Li2AuBi2 (I4_1/amd, no. 141); r²SCAN+rVV10; solar-weighted absorptance of a planar surface: 46 %